Q: What does ωB97M-V/C-PCM//B3LYP-D4 give for the oxidation by H2O2(aq) combined with H3O⁺ of the indium-arsenic bond in the In(OH)2(H2O)-AsH2 cluster used to model InAs (explicit solvation +3 H2O, 1 M etchant, components pre-bound, alternative to the lowest path located, stepwise oxidation) (remark: this method missed its lab check; the vibrations don't confirm a saddle; probably too high, as this functional overestimates saddles with a long O-O bond; the metal has fewer neighbors than in many solids, so may react far more easily than its film; the metal may hold too few waters; ωB97M-V's barriers on metals are below measured ones)?
A: The Δ‡G at 25 °C (greatest increase from the reactants or any preceding local minimum) is 114.2 kJ mol⁻¹.

Q: What does r2SCAN+rVV10 give for the band of the O-H stretch of weakly hydrogen-bonded OH bonded to Ga and W (one mode per cell) at the reacting site after the step O-WF5* + H2O → O-WF4(OH)* + HF (earlier: WF6 binds at O-H and loses F as HF) on amorphous InGaZnO4 surface carrying 6.9 × 10¹⁴ OH/cm² (supercell cross-section 1.2 nm²) (remark: such values missed their lab check in r2SCAN+rVV10; one small patch, and a learned potential made the glass; the product may have lower forms)?
A: The ω_harm is 3660 cm⁻¹ and the harmonic frequency ω of the deuterated analog (D for H) is 2665 cm⁻¹.

Q: What does RPBE//rev-vdW-DF2 give for the reaction of adsorbed ZrF4 with adsorbed AlI3 to adsorbed AlFI3 and adsorbed ZrF3 on Al-terminated D0₂₃-ZrAl3(110) (remark: this method puts whole depositions too far uphill)?
A: The reaction energy with each species adsorbed separately is 1.04 eV.

Q: What does LDA on r2SCAN+rVV10 geometries give for a shorted FeCAP made of (001)-oriented Pca21 Hf0.5Zr0.5O2 and (111)-oriented, nitrogen-terminated TiN electrodes (8 cation planes thick, ordered alloy, rock-salt TiN strained to fit the film, abrupt single-domain model, polarization counted from cubic fluorite, with 1/2 O added and 1/2 H added for each outermost cation at its top interface) (remark: not checked against measurements; an electrode reconstructed)?
A: The change in mean electron barrier of both interfaces on polarization reversal (P_up − P_down) is -1.45 eV and the energy difference between the two polarisation directions (upward minus downward) is 0.62 J m-2.

Task: estimate the r2SCAN with HSE06 band edges result for C on Si's site in ZrSiO4 (space group I41/amd) (remark: a further charge may be stable).
Answer: q_max (stable charge states) 2 e and lowest stable charge state 0.00 e

Task: estimate the RPBE//rev-vdW-DF2 result for the dissociation of adsorbed RhF6 into adsorbed RhF5 and F on B-precovered Rh(111) (23.8 B atoms per nm²) (cell cross-section 1.01 nm^2) (remark: the surface itself rearranges; the layer rearranges into a lower form than its reference; an adsorbed state may be short-lived; the layer has a lower arrangement that the search missed; counts from the reactant's rearranged layer; the top lies below the separated reactants or products).
Answer: E_TS − E_IS, with the adsorbed reactant as initial state -0.08 eV

Q: What does ωB97M-V/SMD//B3LYP-D4 give for the aqueous oxidation of the Si-H bond of SiH(GeH3)(OH)-H (a cluster model of SiGe) by H2O2 (3 further explicit waters, etchant at 1 mol/L, multistep oxidation) (remark: this method missed its lab check)?
A: The ΔE_elec of the reactant complex vs. separated reactants is -35.4 kJ mol⁻¹, the electronic energy of the first transition state (Si–O bond formation with 2 hydrogen transfers) with respect to the isolated reactants is 23.8 kJ mol⁻¹, the adduct-intermediate electronic energy measured from the reactants at infinite separation is 22.0 kJ mol⁻¹, the ZPE-uncorrected electronic energy of TS2 relative to separated reactants, H-O forming, Si-H and O-O breaking plus H transfer is 66.5 kJ mol⁻¹ and the electronic energy of the product complex relative to the isolated reactants is -490.2 kJ mol⁻¹.

Q: What does HSE06 give for a Cd dopant on a Ga site neighboring a Cd dopant on a Ga site (Cd_Ga–Cd_Ga) in GaN (charge -1, spin 1/2, about Cs symmetry, nucleus: Ga with 4 N at 1.92 to 1.96 Å, 5.04 Å from the atom with the most spin, mean of 2 alike) (remark: the isotropic part lacks core polarization)?
A: The principal value of A(⁶⁹Ga) closest to zero is -8.06 MHz, the intermediate-magnitude principal value of the ⁶⁹Ga hyperfine tensor is -11.1 MHz and the principal value of A(⁶⁹Ga) with the greatest magnitude is -11.3 MHz.

Task: estimate the TASK on r2SCAN geometries result for carbon-doped Si3Ge (P-4m2) containing 1.9×10²⁰ cm⁻³ of substitutional C_Ge (1.56% of that sublattice) (chemically ordered alloy, periodic neutral impurities, r2SCAN lattice of the undoped host, spin-orbit coupling neglected) (remark: not checked against measurements).
Answer: dopant scattering strength for electrons 0.20 eV from the band edge at scattering vector 0.40 Å⁻¹, as rms matrix element times cell volume 20 eV Å³

Task: estimate the r2SCAN+rVV10 result for the reaction Ta-N + CH3OH → Ta-OCH3 + H-N of one molecule with one Ta-N bond in amorphous Ta3N5 (at one 2.11 Å bond picked for a low transition state, with the attacked Ta bonded to 6 N, and the leaving N to 4 Ta at angles of 95°, 119° and 148° to the bond) (remark: this method missed its lab check on reaction energies; a learned potential made the glass; other bonds change too; the search is unsure in glasses with a metal; the attacked bond doesn't fully break).
Answer: energy change on reaction, starting from the free gas and the gas-free glass (negative when favoured) 0.34 eV

Task: estimate the r2SCAN+rVV10 result for orthorhombic Pca2_1 Hf0.5Zr0.5O2:La (6.25% of cation sites) with compensating vacancies on 1.56% and additional uncompensated vacancies on 1.56% of the O sites (zero stress, single Hf15Zr15La2O62 SQS, homogeneous polarization switching via Pbcm, O ions crossing the cation planes) (remark: not checked against measurements; an electronic state is unsure).
Answer: polarisation switching barrier 133.8 meV per formula unit, ΔE between final and initial polarization states, E_final − E_initial, with dopants kept on their original sites 3.8 meV per formula unit and P_s along c (ΔP/2) 69.6 μC/cm²

Task: estimate the r2SCAN molecular dynamics result for the recoil ejection of HfBr2 from the surface of initially bare monoclinic HfO2(-111), then modified (O replaced by 2 Br: 0.8 per nm²) (kick along the outward normal to the group HfBr2 as a whole with ligands that it shared with its neighbours, which has 5 Hf-O and 3 Br-Hf bonds to the surface and whose Hf lies 1.98 Å below the highest atom, 1.31 nm² cell at 0 K, one trajectory after a recoil of 18.18 eV, the departing fragment being the kicked atoms with any ligands that hung on them, less any that have broken away).
Answer: perpendicular kinetic energy of the ejecting fragment, t = 172.42 fs 2.21 eV, perpendicular kinetic energy of the ejecting fragment, t = 220.42 fs 1.51 eV and perpendicular kinetic energy of the ejecting fragment, t = 283.32 fs 0.88 eV

Q: What does r2SCAN give for an O vacancy holding one H in amorphous In-Y oxide (In:Y = 5:1) (remark: a learned potential made the glass; not checked against measurements)?
A: The site-to-site standard deviation of the H incorporation energy into the vacancy from H2 gas, per H, q = 0 (empty) and q = +1 (filled), E_F at the CBM is 0.41 eV and the site-to-site standard deviation of the H incorporation energy into the vacancy from H2 gas, per H, q = +2 (empty) and q = +1 (filled), E_F at the CBM is 0.25 eV.

Task: estimate the harmonic transition-state theory on optB88-vdW//rev-vdW-DF2 result for the splitting of adsorbed CH2 into adsorbed CH and one hydrogen adatom on the silicon-terminated (210) face of HfSi (axis lengths b < c < a) (remark: the same calculation in rev-vdW-DF2 missed its lab check on barriers).
Answer: log10 k_fwd (s⁻¹) at 200 °C 3.5, log10 k_fwd (s⁻¹) at 300 °C 5.2, log10 k_fwd (s⁻¹) at 400 °C 6.4 and log10 of the reverse rate coefficient in s⁻¹ per surface site at 300 °C, for unit coverages of the reacting species 6.6

Q: What does r2SCAN+rVV10 give for the etch step (*Si)(*SiH)2SiI + I2(g) → (*SiH)2SiI2 + *SiI (I2 breaking the Si-Si back bond) on Si(110), with one H on each top Si atom (1.25 nm² cell) (remark: not checked against measurements; a ligand bridges two atoms, which the equation doesn't show; other bonds change too)?
A: The product energy relative to the separated reactants is 0.62 eV.

Task: estimate the PBEsol on r2SCAN+rVV10 geometries result for a shorted capacitor of polar (Pca21) Hf0.5Zr0.5O2 (001) on Ti-ended TiN(111) and under Ta-ended TaN(111) (8 cation planes thick, ordered alloy, rock-salt TiN and rock-salt TaN strained to fit the film, abrupt single-domain model, polarization counted from cubic fluorite, polarized toward the top interface) (remark: the same calculation in HSE06 missed its lab check).
Answer: electron Schottky barrier height with polarization pointing away from the interface 0.85 eV, electron barrier Φ_e at the interface with positive bound polarization charge 1.56 eV, depth of the valence-band maximum below the electrode Fermi level (P away from the interface) 3.20 eV and p-type SBH (polarization into the interface) 2.49 eV

Task: estimate the PBEsol result for a perfect crystal of fcc Au (T = 0 K, pulled ⊥ (111), fixed transverse lattice, no shear, minimal cell (no slip possible), σ > 0 in tension).
Answer: normal stress at 0% elongation 0.2 GPa, normal stress at 3% elongation 5.7 GPa, normal stress at 6% elongation 9.9 GPa, normal stress at 9% elongation 12.8 GPa, normal stress at 12% elongation 14.7 GPa and normal stress at 15% elongation 15.7 GPa

Task: estimate the LAK on r2SCAN geometries result for a Ga atom (bonded to 4 O; 2.46 Å from the defect) at interstitial H (charge +1; as a hydroxyl; nearest metals Zn at 2.3 Å, Ga at 2.5 Å, Ga at 2.6 Å, Zn at 2.7 Å and Ga at 3.1 Å) in non-crystalline In–Ga–Zn oxide with [In]:[Ga]:[Zn] = 1:3:6 (remark: such values missed their lab check; a learned potential made the glass).
Answer: NQCC C_Q for Ga-71 -27.1 MHz

Task: estimate the r2SCAN-D4//ωB97X-D3(BJ) result for the gas-phase reaction Hf(CH3)2Cp2 + cyclo[OSiH2OSiH2OSiH2OSiH2] → Hf(OSiH2OSiH2OSiH2OSiH2(cyclo[CHCHCHCHCH]))(CH3)2Cp (second reactant: a molecular model of a siloxane ring of four Si; surface modeled: silica) (remark: not checked against measurements).
Answer: H(products) − H(reactants) at 298 K 59.2 kJ mol⁻¹

Q: What does HSE06 give for a F dopant on an O site neighboring a Hf dopant on an Al site (F_O–Hf_Al) in theta-Al2O3 (charge -1, spin 1/2, on the O site with 3 Al at a mean 1.83 Å and the Al site with 6 O at a mean 1.93 Å, about C1 symmetry, nucleus: Al with 6 O at 1.85 to 1.98 Å, 3.15 Å from the atom with the most spin)?
A: The quadrupole coupling constant C_Q(²⁷Al) is -1.72 MHz, the quadrupolar asymmetry parameter η_Q is 0.75, the Voronoi spin population of the atom is 0.005 electrons, the spin-up minus spin-down s occupation in the atom's PAW sphere is 0.003 electrons, the p-orbital spin population in the atom's PAW sphere is 0.002 electrons and the d-projected spin magnetization within the atom's PAW sphere is 0.001 electrons.

Task: estimate the LAK ΔSCF on r2SCAN geometries result for a Ga atom (neighbours O at 1.82, 1.82, 1.84 and 1.93 Å; nearest metal Ga at 3.27 Å; 2.44 Å from the defect) at interstitial H (charge +1; as a hydroxyl; nearest metals Ga at 2.4 Å, Ga at 2.7 Å, Ga at 2.7 Å, Ga at 3.4 Å and In at 3.5 Å) in non-crystalline In–Ga–Zn oxide with [In]:[Ga]:[Zn] = 2:3:1 (remark: not checked against measurements; a learned potential made the glass; without the cell's charged background, about 0.2 eV higher per unit of positive charge).
Answer: Ga 2p core-level shift (CLS) from the mean Ga binding energy in the pristine film 0.20 eV

Q: What does LAK on r2SCAN geometries give for an O atom (bonded to 2 Ga and 2 Zn; to 2 Ga and 1 Zn without the defect; 2.85 Å from the defect) at an O vacancy (charge 0; the missing O was bonded to 1 Ga and 3 Zn; nearest metals Zn at 1.6 Å, Zn at 1.7 Å, Ga at 1.8 Å, Zn at 2.3 Å and Zn at 3.5 Å) in amorphous gallium zinc oxide with an atomic Ga:Zn ratio of 1:2 (remark: such values missed their lab check; a learned potential made the glass)?
A: The ¹⁷O quadrupole coupling C_Q (eQV_zz/h) is 3.50 MHz.

Q: What does HSE06 + transition-state theory with r2SCAN prefactors give for H_i in a-In-Ga-Zn-O (In:Ga:Zn = 1:2:1) (simulation cell of 171 atoms, sample ID 2) (remark: a learned potential made the glass; the activation energy is too high, to judge by measurements)?
A: The activation energy for defect diffusion (charge +1, 100–400 °C) is 1.23 eV and the Arrhenius pre-exponential of the diffusivity as log10(D_0 in cm²/s), q = +1, T = 100–400 °C is -2.3.

Task: estimate the PBEsol result for an adsorbed platinum cluster of 5 atoms on clean RuO2(110) (energetically preferred flat adsorption geometry) (remark: the slab's magnetism may be an artefact).
Answer: r_min(Pt-Pt) within the cluster 2.44 Å, min. distance to a surface oxygen atom 2.04 Å, Bader net charge on the supported cluster (positive = electron-deficient) 0.70 e, Hirshfeld net spin population N↑ − N↓ of the cluster 0.0 μ_B and binding energy of the cluster to the surface, relative to the free cluster in the same frozen geometry (positive if bound) 8.41 eV

Q: What does DD-PBE0 give for H_i in a-In-Ga-Zn-O (In:Ga:Zn = 10:1:1) (E_F at CBM, ½H2 as reference state, 177-atom structure no. 3) (remark: a learned potential made the glass; not checked against measurements; includes a lasting rearrangement of the glass)?
A: The minimum formation energy across sites in the -1 charge state (O–H configuration with two electrons trapped nearby) is 0.39 eV.

Task: estimate the r2SCAN result for substitutional Ag on the Ru site in amorphous Ru72B28 (site average) (remark: not checked against measurements; a learned potential made the glass; some hops differ from the host atom's; sites were chosen for an easy hop of the host's atom).
Answer: defect-pair binding energy with a neighbouring V_Ru (positive: attractive, negative: repulsive) 0.42 eV

Q: What does r2SCAN+rVV10 give for a substrate-free (010) film of beta-Ga2O3 (C2/m) made up of 10 cationic layers (indexing cell 12.2 Å × 3.0 Å × 5.8 Å, H2O uptake of 2 per 69 Å² per side) (remark: not checked against measurements; sensitive to the arrangement of H)?
A: The average bond length of OH bonded to 2 cations on the surface with the lower vacuum level is 1.94 Å and the ⟨q_Bader⟩ for OH coordinated by 2 cations on the lower-E_vac surface is -0.64 e.

Task: estimate the r2SCAN+rVV10 result for a shorted VN/PbTiO3/VN ferroelectric capacitor (tetragonal P4mm film, all layers (001)-oriented) (16 cation planes thick, ending in TiO2 below and PbO above, rock-salt VN strained to fit the film, abrupt single-domain model, polarized toward the top interface, at the interface that the polarization points away from) (remark: not checked against measurements; the electrode is strained by up to 5.3%).
Answer: areal number density of film Ti to electrode V contacts 26.6 per nm², min. contact length (film Ti to electrode V) 3.02 Å and avg. contact length, film Ti to electrode V 3.02 Å

Task: estimate the DD-PBE0 on HSE06 geometries result for a Se dopant on an As site neighboring a vacant Ga site (Se_As–Va_Ga) in GaAs (charge 0, spin 1, about Cs symmetry, nucleus: As with 4 Ga at 2.45 to 2.47 Å, 4.06 Å from the atom with the most spin, mean of 2 alike) (remark: the ground state is unsure; the isotropic part lacks core polarization).
Answer: isotropic part of the ⁷⁵As hyperfine interaction 5.54 MHz and b(⁷⁵As) (anisotropic hf term, A∥ = a + 2b) 8.44 MHz

Q: What does PBEsol on HSE06 geometries give for an O vacancy with added F (charge +1; 2.3 Å into the amorphous HfO2 from the interface; nearest its centre are F at 0.0 Å, In at 2.2 Å and Hf at 2.3 Å) in a stack of amorphous HfO2 on amorphous In2O3 (remark: atoms' shifts narrowly missed their lab check; one small model of the interface)?
A: The defect-induced O 1s core-level binding energy shift (initial-state approximation, single atom at 2.9 Å from the defect centre, lower-valued of 2 groups there) is 0.09 eV, the defect-induced O 1s core-level binding energy shift (initial-state approximation, single atom at 2.9 Å from the defect centre, higher-valued of 2 groups there) is 0.24 eV, the initial-state shift in the 1s binding energy of one oxygen atom caused by the defect centered 3.0 Å away is 0.28 eV, the initial-state shift in the 4f binding energy of one hafnium atom caused by the defect centered 3.0 Å away is 0.04 eV, the initial-state shift in the 4f binding energy of one hafnium atom caused by the defect centered 3.3 Å away is 0.08 eV and the defect-induced O 1s core-level binding energy shift (initial-state approximation, single atom at 3.8 Å from the defect centre, lower-valued of 2 groups there) is 0.09 eV.

Task: estimate the r2SCAN result for InAs (space group F-43m, no. 216) (pulled along [111] under a steady isostatic pressure of 8 GPa, otherwise free to deform, stress and strain zeroed after pressurization).
Answer: true stress σ at a tensile strain of 1% 1.04 GPa, true stress σ at a tensile strain of 2.5% 2.66 GPa, true stress σ at a tensile strain of 5% 5.42 GPa, true stress σ at a tensile strain of 7.5% 8.18 GPa, true stress σ at a tensile strain of 10% 10.9 GPa and true stress σ at a tensile strain of 12.5% 13.4 GPa

Q: What does G0W0@ωB97X-D3(BJ)//ωB97X-D3(BJ) give for gaseous TiPh(OMe)3 (name: trimethoxo(phenyl)titanium) (remark: not checked against measurements)?
A: The binding energy of occupied level 7 counted down from the HOMO, degenerate levels counted once is 12.1 eV, the binding energy of occupied level 8 counted down from the HOMO, degenerate levels counted once is 13.0 eV, the binding energy of occupied level 9 counted down from the HOMO, degenerate levels counted once is 14.0 eV, the binding energy of occupied level 10 counted down from the HOMO, degenerate levels counted once is 14.4 eV, the binding energy of occupied level 11 counted down from the HOMO, degenerate levels counted once is 15.0 eV and the binding energy of occupied level 12 counted down from the HOMO, degenerate levels counted once is 15.2 eV.